Crystal, System, Theory, Remark, Result
gas-phase reaction Cu(P(CH3)3)Cp → Cu(P(CH3)3) + Cp, -, RPBE//PBE0-D3(BJ), not checked against measurements, molar reaction enthalpy at 298 K 292.0 kJ/mol
the gas-phase reaction InH2F → InH + HF, -, CCSD(T)//PBE0-D3(BJ), not checked against measurements, enthalpy change of the reaction at 298 K 62.9 kJ/mol
gas-phase reaction HfCpCl3 + Si(OOH)(OSiH3)3 → Hf(OOSi(OSiH3)3)Cl3 + CpH, second reactant: a molecular model of a hydroperoxide; surface modeled: silica, PW6B95-D3(BJ)//ωB97X-D3(BJ), "not checked against measurements; the new group bends back onto the metal, which a surface may not allow", ΔH of reaction at 298 K -15.9 kJ/mol
gas-phase reaction Te(SiMe3)2 + NH3 → Te(SiMe3)(NH2) + SiHMe3, -, PBE0-D3(BJ), not checked against measurements, enthalpy change of the reaction at 298 K 141.9 kJ/mol; reaction entropy at a temperature of 298 K and a pressure of 1 bar 29 J/(mol K)
gas-phase reaction Ni(iPr-dad)2 → Ni(iPr-dad) + iPr-dad, "iPr-dad: 1,4-diisopropyl-1,4-diazabutadiene", rev-vdW-DF2//PBE0-D3(BJ), not checked against measurements; a ground state's spin is unsure, molar reaction enthalpy at 298 K 275.4 kJ/mol
gas-phase reaction SiCl3N(CH3)2 → CH3NCH2 + SiHCl3, -, ωB97M(2)//PBE0-D3(BJ), not checked against measurements, molar reaction enthalpy at 298 K 169.1 kJ/mol
gas-phase ligand exchange MoHCp(CO)3 + AlH3 → MoH2(CO)3 + AlH2Cp, -, PW6B95-D3(BJ)//ωB97X-D3(BJ), "not checked against measurements; a species has a lower, rearranged form", ΔH of reaction at 298 K 233.3 kJ/mol
gas-phase oxidative addition TaHCp2 + H2 → TaH3Cp2, -, PW6B95-D3(BJ)//ωB97X-D3(BJ), the same calculation in ωB97M-V missed its lab check on transition metals' reaction enthalpies; strong spin-orbit coupling is left out, ΔH of reaction at 298 K -121.7 kJ/mol
the gas-phase reaction MoBr4 + NH3 → MoBr3(NH2) + HBr, -, ωB97M(2)//PBE0-D3(BJ), not checked against measurements, enthalpy change of the reaction at 298 K 58.9 kJ/mol
gas-phase formation of HfClF₃ and TiCl₃F from HfF₄ and TiCl₄ via ligand exchange, -, PW6B95-D3(BJ)//ωB97X-D3(BJ), not checked against measurements, ΔH of reaction at 298 K -0.3 kJ/mol
gas-phase silylation Nb((CH3)3CN)(N(CH3)2)3 + SiH4 → Nb((CH3)3CN)(N(CH3)2)2(SiH3) + HN(CH3)2, -, r2SCAN-D4//ωB97X-D3(BJ), not checked against measurements, ΔH of reaction at 298 K 72.9 kJ/mol
gas-phase reaction HfBr4 → HfBr3 + Br, -, rev-vdW-DF2//PBE0-D3(BJ), not checked against measurements, molar reaction enthalpy at 298 K 434.3 kJ/mol
the gas-phase reaction Rh(C5Me5)(cod) + H2 → RhH(cod) + C5Me5H, "cod: 1,5-cyclooctadiene", ωB97M(2)//PBE0-D3(BJ), not checked against measurements; far from the other functionals, enthalpy change of the reaction at 298 K 257.3 kJ/mol
gas-phase reaction Si(CH3)3(OC(CF3)(CHC(CF3)(O))) → Si(CH3)(OC(CF3)(CHC(CF3)(O))) + C2H6, -, r2SCAN+rVV10//PBE0-D3(BJ), not checked against measurements; a ground state's spin is unsure, molar reaction enthalpy at 298 K 187.4 kJ/mol
gas-phase reaction Ru(EtCp)(dmpd) + HF → Ru(EtCp)F + Hdmpd, "dmpd: 2,4-dimethylpentadienyl", r2SCAN-D4//PBE0-D3(BJ), not checked against measurements, enthalpy change of the reaction at 298 K 157.6 kJ/mol
"TiCl₄ + (CH₃)₂NNH₂ → Ti(CH₃N(CH₃)NH)Cl₃ + HCl (protonolysis, gas phase)", -, r2SCAN-D4//ωB97X-D3(BJ), the same calculation in ωB97M-V missed its lab check on transition metals' reaction enthalpies, ΔH of reaction at 298 K -3.1 kJ/mol
the gas-phase reaction Al(CH3CH(CH2)CH3)3 → Al(CH3CH(CH2)CH3)2 + CH3CH(CH2)CH3, -, optB88-vdW//PBE0-D3(BJ), not checked against measurements, molar reaction enthalpy at 298 K 310.6 kJ/mol
gas-phase reaction RuCl3 → RuCl2 + Cl, -, r2SCAN-D4//PBE0-D3(BJ), not checked against measurements; spin-orbit coupling is treated only roughly, molar reaction enthalpy at 298 K 276.1 kJ/mol
the gas-phase protolysis SiHCl3 + HN(CH3)2 → SiCl3N(CH3)2 + H2, -, r2SCAN-D4//ωB97X-D3(BJ), -, ΔH of reaction at 298 K -68.9 kJ/mol
gas-phase reaction Al(CH3CH(CH2)CH3)2(N(CH3)2) → AlH(CH3CH(CH2)CH3)(N(CH3)2) + CH3C(CH2)CH3, -, rev-vdW-DF2//PBE0-D3(BJ), the same calculation in ωB97M-V missed its lab check, molar reaction enthalpy at 298 K 91.1 kJ/mol
gas-phase ligand exchange Al(CH3CH(CH3)O)(CH3)2 + Zn(C2H5)2 → Al(CH3CH(CH3)O)(C2H5)(CH3) + Zn(C2H5)(CH3), -, PBE0-D3(BJ)//ωB97X-D3(BJ), not checked against measurements, ΔH of reaction at 298 K -2.0 kJ/mol
gas-phase reaction Ta(N(CH3)2)5 → Ta(CH3NCH2)(N(CH3)2)3 + HN(CH3)2, -, RPBE//PBE0-D3(BJ), not checked against measurements, molar reaction enthalpy at 298 K 17.2 kJ/mol
gas-phase reaction Al(N(CH3)2)2(dmap) → Al(CH3NCH2CH(CH3)O)(N(CH3)2)2 + CH3, dmap: 1-dimethylamino-2-propoxide, ωB97M(2)//PBE0-D3(BJ), not checked against measurements, molar reaction enthalpy at 298 K 332.0 kJ/mol
gas-phase reaction Sn(NEtMe)4 + H2O → Sn(NEtMe)3(OH) + HNEtMe, -, ωB97M-V//PBE0-D3(BJ), not checked against measurements, enthalpy change of the reaction at 298 K -30.2 kJ/mol; Gibbs free energy of reaction at 298 K and 1 bar -42 kJ/mol; Gibbs free energy of reaction at 500 K and 1 bar -52 kJ/mol; Gibbs free energy of reaction at 700 K and 1 bar -61 kJ/mol